Calculated properties

r2SCAN gives Ba2Cu4SnSb3 in P-4m2 a σ_abs/V for a small spherical nanoparticle in water at λ = 400–700 nm of 14 μm²/μm³ and a σ_abs/V for a small spherical nanoparticle in water at λ = 700–1350 nm of 10 μm²/μm³. r2SCAN gives CaZrIr2 in P4/mmm a σ_abs/V for a small spherical nanoparticle in water at λ = 400–700 nm of 20 μm²/μm³ and a σ_abs/V for a small spherical nanoparticle in water at λ = 700–1350 nm of 5.0 μm²/μm³. r2SCAN predicts that Nb2RuAl3 in P6_3/mmc has a σ_abs/V for a small spherical nanoparticle in water at λ = 400–700 nm of 13 μm²/μm³ and a σ_abs/V for a small spherical nanoparticle in water at λ = 700–1350 nm of 4.7 μm²/μm³. r2SCAN predicts that PtCuZnGa in F-43m has a σ_abs/V for a small spherical nanoparticle in water at λ = 400–700 nm of 28 μm²/μm³ and a σ_abs/V for a small spherical nanoparticle in water at λ = 700–1350 nm of 1.2 μm²/μm³.